First-principles data

We ran PBEsol on ZrO2 (polar orthorhombic, No. 29) doped with Lu and Nb on 6.25% and 6.25% of the cation sites respectively (stress-free, one quasi-random Zr28Lu2Nb2O64 cell, uniform polarization reversal through the tetragonal structure) (remark: not checked against measurements) and found that its polarization switching barrier is 35.8 meV per formula unit, its energy of the switched state relative to the initial state, with the dopant sites unchanged is -2.2 meV per formula unit and its Psp (half the switching charge along c) is 54.5 μC/cm2.

When wurtzite AlN doped with 16.7% B on the cation sites ((0001) film at +1% biaxial strain, one quasi-random Al40B8N48 cell, uniform polarization reversal through the layered hexagonal structure) is calculated with HSE06 on r2SCAN+rVV10 geometries (remark: not checked against measurements), the polarization switching barrier is 324.5 meV per formula unit.

When HfO2:Mg (Pca2₁, 3.12% cation-site substitution, 1.56% of O sites vacant for charge balance) ((001) film at -2% biaxial strain, one quasi-random Hf31MgO63 cell, lowest unconstrained path found for polarization reversal in 32 formula units) is calculated with r2SCAN+rVV10 (remark: not checked against measurements; the path passes a structure below both polar states), the polarization switching barrier is 30.5 meV per formula unit.

When Hf0.5Zr0.5O2:Y (Pca2₁, 6.25% cation-site substitution, 1.56% of O sites vacant for charge balance) ((001) film at -2% biaxial strain, one quasi-random Hf15Zr15Y2O63 cell, uniform polarization reversal through the tetragonal structure) is calculated with PBEsol (remark: not checked against measurements), the polarization switching barrier is 41.2 meV per formula unit, the energy of the switched state relative to the initial state, with the dopant sites unchanged is 16.8 meV per formula unit and the Psp (half the switching charge along c) is 54.5 μC/cm2.

We ran r2SCAN+rVV10 on HfO2:Sr (Pca2₁, 3.12% cation-site substitution, 1.56% of O sites vacant for charge balance) ((111) film at -1% biaxial strain, one quasi-random Hf31SrO63 cell, uniform polarization reversal with the polar and spacer layers swapping roles) (remark: not checked against measurements) and found that its polarization switching barrier is 77.5 meV per formula unit, its energy of the switched state relative to the initial state, with the dopant sites unchanged is 28.3 meV per formula unit, its Psp (half the switching charge along c) is 51.5 μC/cm2 and its out-of-plane component of the spontaneous polarization (Ps) is 30.3 μC/cm2.

When Pca2_1 Hf0.5Zr0.5O2:(Al,Si) with 6.25% Al and 3.12% Si on the cation sublattice and 1.56% charge-compensating V_O on the O sublattice (stress-free, one quasi-random Zr15Hf14Al2SiO63 cell, lowest unconstrained path found for polarization reversal in 32 formula units) is calculated with LDA (remark: not checked against measurements; the polar phase is strongly distorted), the polarization switching barrier is 22.9 meV per formula unit.

We ran PBEsol on Ti-doped polar orthorhombic ZrO2 (Pca2₁) with Ti on 6.25% of cation sites ((001) film at +2% biaxial strain, one quasi-random Zr30Ti2O64 cell, uniform polarization reversal with the polar and spacer layers swapping roles) (remark: not checked against measurements; probably an upper bound) and found that its polarization switching barrier is 5.6 meV per formula unit.

We ran r2SCAN on ZrO2:Mg (Pca2₁, 3.12% cation-site substitution, 1.56% of O sites vacant for charge balance) ((001) film at +1% biaxial strain, one quasi-random Zr31MgO63 cell, lowest unconstrained path found for polarization reversal in 32 formula units) (remark: not checked against measurements; the path passes a structure below both polar states; its saddle is one of uniform reversal) and found that its polarization switching barrier is 22.3 meV per formula unit.

When Hf0.5Zr0.5O2:Sr (Pca2₁, 3.12% cation-site substitution, 1.56% of O sites vacant for charge balance) (stress-free, one quasi-random Zr16Hf15SrO63 cell, lowest unconstrained path found for polarization reversal in 32 formula units) is calculated with r2SCAN+rVV10 (remark: not checked against measurements), the polarization switching barrier is 45.4 meV per formula unit.

We ran PBEsol on HfO2 (polar orthorhombic, No. 29) doped with La and Nb on 3.12% and 3.12% of the cation sites respectively (stress-free, one quasi-random Hf30LaNbO64 cell, uniform polarization reversal through the tetragonal structure) (remark: not checked against measurements) and found that its polarization switching barrier is 66.9 meV per formula unit, its energy of the switched state relative to the initial state, with the dopant sites unchanged is -3.5 meV per formula unit and its Psp (half the switching charge along c) is 53.5 μC/cm2.

When wurtzite GaN doped with 50% Gd on the cation sites (stress-free, one quasi-random Ga24Gd24N48 cell, lowest unconstrained path found for polarization reversal in 48 formula units) is calculated with r2SCAN (remark: not checked against measurements), the polarization switching barrier is 40.3 meV per formula unit.

When Hf0.5Zr0.5O2:Mg (Pca2₁, 3.12% cation-site substitution, 1.56% of O sites vacant for charge balance) ((001) film at -3% biaxial strain, one quasi-random Zr16Hf15MgO63 cell, uniform polarization reversal with oxygen crossing the cation planes, through Pbcm) is calculated with LDA (remark: not checked against measurements), the polarization switching barrier is 101.0 meV per formula unit, the energy of the switched state relative to the initial state, with the dopant sites unchanged is 0.8 meV per formula unit and the Psp (half the switching charge along c) is 66.1 μC/cm2.

We ran LDA on HfO2 (polar orthorhombic, No. 29) doped with Ga and Ta on 12.5% and 12.5% of the cation sites respectively (stress-free, one quasi-random Hf24Ga4Ta4O64 cell, lowest unconstrained path found for polarization reversal in 32 formula units) (remark: not checked against measurements; the saddle is unconfirmed) and found that its polarization switching barrier is 16.6 meV per formula unit.

We ran r2SCAN+rVV10 on Hf0.5Zr0.5O2:Ca (Pca2₁, 3.12% cation-site substitution, 1.56% of O sites vacant for charge balance) ((001) film at -3% biaxial strain, one quasi-random Zr16Hf15CaO63 cell, uniform polarization reversal through the tetragonal structure) (remark: not checked against measurements) and found that its polarization switching barrier is 53.3 meV per formula unit, its energy of the switched state relative to the initial state, with the dopant sites unchanged is 24.3 meV per formula unit and its Psp (half the switching charge along c) is 57.3 μC/cm2.

We ran r2SCAN+rVV10 on orthorhombic Pca2₁ HfO2 with Zr on 75% of cation sites, the dopants ordered in consecutive neighbouring cation planes perpendicular to the polar phase's a axis (stress-free, Zr24Hf8O64 cell, lowest unconstrained path found for polarization reversal in 32 formula units) (remark: not checked against measurements) and found that its polarization switching barrier is 50.5 meV per formula unit.

We ran HSE06 on r2SCAN+rVV10 geometries on Ge-doped polar orthorhombic ZrO2 (Pca2₁) with Ge on 9.38% of cation sites (stress-free, one quasi-random Zr29Ge3O64 cell, uniform polarization reversal with oxygen crossing the cation planes, through Pbcm) (remark: not checked against measurements; the polar phase is strongly distorted) and found that its polarization switching barrier is 204.7 meV per formula unit.

When polar orthorhombic (Pca21) ZrO2 with Yb on 12.5% of the cation sites and compensating vacancies on 3.12% of the O sites (stress-free, one quasi-random Zr28Yb4O62 cell, lowest unconstrained path found for polarization reversal in 32 formula units) is calculated with r2SCAN+rVV10 (remark: not checked against measurements), the polarization switching barrier is 4.2 meV per formula unit.

We ran r2SCAN on ZrO2:Sc (Pca2₁, 6.25% cation-site substitution, 1.56% of O sites vacant for charge balance) ((001) film at +2% biaxial strain, one quasi-random Zr30Sc2O63 cell, lowest unconstrained path found for polarization reversal in 32 formula units) (remark: not checked against measurements; the path passes a structure below both polar states) and found that its polarization switching barrier is 10.0 meV per formula unit.

When wurtzite AlN doped with 41.7% Y on the cation sites (stress-free, one quasi-random Al28Y20N48 cell, uniform polarization reversal through the layered hexagonal structure) is calculated with r2SCAN+rVV10 (remark: not checked against measurements), the polarization switching barrier is 158.2 meV per formula unit and the energy of the switched state relative to the initial state, with the dopant sites unchanged is -9.2 meV per formula unit.

When polar orthorhombic (Pca21) Hf0.5Zr0.5O2 with Ba on 6.25% of the cation sites and compensating vacancies on 3.12% of the O sites (stress-free, one quasi-random Hf15Zr15Ba2O62 cell, lowest unconstrained path found for polarization reversal in 32 formula units) is calculated with HSE06 on r2SCAN+rVV10 geometries (remark: not checked against measurements; the path passes a structure below both polar states), the polarization switching barrier is 33.1 meV per formula unit.

We ran r2SCAN on polar orthorhombic (Pca21) HfO2 with Y on 3.12% of the cation sites and F on 1.56% of the anion sites (stress-free, one quasi-random Hf31YO63F cell, lowest unconstrained path found for polarization reversal in 32 formula units) (remark: not checked against measurements) and found that its polarization switching barrier is 62.6 meV per formula unit.

We ran HSE06 on r2SCAN+rVV10 geometries on HfO2 (polar orthorhombic, No. 29) doped with Al and Nb on 12.5% and 12.5% of the cation sites respectively (stress-free, one quasi-random Hf24Al4Nb4O64 cell, uniform polarization reversal with oxygen crossing the cation planes, through Pbcm) (remark: not checked against measurements) and found that its polarization switching barrier is 193.7 meV per formula unit.

We ran HSE06 on r2SCAN+rVV10 geometries on wurtzite AlN with Yb on 33.3% of the cation sites (stress-free, one quasi-random Al32Yb16N48 cell, uniform polarization reversal through the layered hexagonal structure) (remark: not checked against measurements) and found that its polarization switching barrier is 181.6 meV per formula unit.

We ran r2SCAN on wurtzite Al0.75Sc0.25N doped with 8.33% Y on the cation sites ((0001) film at -2% biaxial strain, one quasi-random Al32Sc12Y4N48 cell, uniform polarization reversal through the layered hexagonal structure) (remark: not checked against measurements) and found that its polarization switching barrier is 425.6 meV per formula unit and its energy of the switched state relative to the initial state, with the dopant sites unchanged is 14.4 meV per formula unit.

When Ce-doped polar orthorhombic HfO2 (Pca2₁) with Ce on 6.25% of cation sites ((111) film at -2% biaxial strain, one quasi-random Hf30Ce2O64 cell, uniform polarization reversal through the tetragonal structure) is calculated with r2SCAN (remark: not checked against measurements; the tetragonal structure is distorted), the polarization switching barrier is 56.3 meV per formula unit, the energy of the switched state relative to the initial state, with the dopant sites unchanged is 9.0 meV per formula unit and the Psp (half the switching charge along c) is 53.4 μC/cm2.

We ran LDA on polar orthorhombic (Pca21) HfO2 with Sc on 3.12% of the cation sites and Ta on 3.12% of the cation sites (stress-free, one quasi-random Hf30ScTaO64 cell, lowest unconstrained path found for polarization reversal in 32 formula units) (remark: not checked against measurements) and found that its polarization switching barrier is 57.5 meV per formula unit.

When polar orthorhombic HfO2 (space group Pca2₁) ((111) film at +2% biaxial strain, uniform polarization reversal through the tetragonal structure) is calculated with LDA (remark: not checked against measurements; the tetragonal structure is no minimum here, so the path may pass by others), the polarization switching barrier is 64.2 meV per formula unit and the Psp (half the switching charge along c) is 52.0 μC/cm2.

When Hf0.5Zr0.5O2 (polar orthorhombic, No. 29) doped with Gd and Nb on 12.5% and 12.5% of the cation sites respectively (stress-free, one quasi-random Hf12Zr12Gd4Nb4O64 cell, uniform polarization reversal with the polar and spacer layers swapping roles) is calculated with r2SCAN (remark: not checked against measurements), the polarization switching barrier is 24.7 meV per formula unit, the energy of the switched state relative to the initial state, with the dopant sites unchanged is -10.2 meV per formula unit and the Psp (half the switching charge along c) is 48.9 μC/cm2.

When AlN (wurtzite), Zn content 25% and W content 8.33% of cation sites (stress-free, one quasi-random Al32Zn12W4N48 cell, uniform polarization reversal through the layered hexagonal structure) is calculated with r2SCAN+rVV10 (remark: not checked against measurements; a structure wasn't relaxed in its final electronic state; an electronic state is unsure; a structure has almost no gap, so the k-mesh may be too coarse), the polarization switching barrier is 208.1 meV per formula unit and the energy of the switched state relative to the initial state, with the dopant sites unchanged is 20.1 meV per formula unit.

When wurtzite Ga0.75Sc0.25N doped with 8.33% B on the cation sites (stress-free, one quasi-random Ga32Sc12B4N48 cell, lowest unconstrained path found for polarization reversal in 48 formula units) is calculated with HSE06 on r2SCAN+rVV10 geometries (remark: not checked against measurements), the polarization switching barrier is 75.0 meV per formula unit.

When wurtzite GaN:Hf with 6.25% cation-site substitution and 2.08% of cation sites vacant for charge compensation (stress-free, one quasi-random Ga44Hf3N48 cell, uniform polarization reversal through the layered hexagonal structure) is calculated with LDA (remark: not checked against measurements), the polarization switching barrier is 375.8 meV per formula unit, the energy of the switched state relative to the initial state, with the dopant sites unchanged is 2.2 meV per formula unit and the Psp (half the switching charge along c) is 130.5 μC/cm2.

When GaN (wurtzite), Ca content 8.33% and Ge content 8.33% of cation sites (stress-free, one quasi-random Ga40Ca4Ge4N48 cell, uniform polarization reversal through the layered hexagonal structure) is calculated with PBEsol (remark: not checked against measurements), the polarization switching barrier is 394.6 meV per formula unit, the energy of the switched state relative to the initial state, with the dopant sites unchanged is 2.8 meV per formula unit and the Psp (half the switching charge along c) is 130.4 μC/cm2.